Calculated properties

With MACE-MPA-0+D3(BJ) (machine-learned potential), we obtain for substitutional B on the Si site (B(Si)) (site 2 of 3) in Sn₂Si₃C₅ [R3m] (1 in every 9 substituted) a substitution energy of 1.87 eV.
With BLYP, we obtain for substitutional Hf on the Zr site (Hf(Zr)) (site 1 of 2) in ZrSiC₂ [P3m1] (1 in every 8 substituted) (remark: doubtful: it includes the strain energy of another functional's geometry) a substitution energy of -0.19 eV.
With PBEsol, we obtain for Al substituting for Si in beta-Si3N4 [P63/m] (1 in 12) a substitution energy of 1.52 eV.
With LAK, we obtain for N substituting for C in Zr2InC MAX phase [P63/mmc] (1 in 8) (remark: doubtful: it includes the strain energy of another functional's geometry) a substitution energy of -1.64 eV.